Calculated properties

trigonal Pb2CaBa3O6 (space group P-3m1, trigonal) / r2SCAN / formation energy -2.4 eV atom⁻¹
Zr8C3ON3 (space group R-3m) / r2SCAN / formation energy -1.6 eV atom⁻¹